Computed values

GeNiY2 (010) surface [No. 11], thickness t = 4.1 Å / r2SCAN meta-GGA / electron affinity: 2.86 eV
Cu2InLaO4 (11-20) surface [No. 164], thickness t = 3.6 Å / GGA-PBEsol / electron affinity: 3.18 eV
BeHgS2 (100) surface [No. 31], thickness t = 7.4 Å / GGA-PBEsol / electron affinity: 4.15 eV
MgTe [No. 166], 2D form, 1L / r2SCAN+D4 / electron affinity: 2.80 eV